A neutral arsenic-on-antimony antisite defect (site 2 of 4) in Ga₇BAs₄Sb₄ (#1) (32 atoms per supercell, pure elements as reference) was studied in DFT (r2SCAN), where its defect formation energy equals -0.36 eV.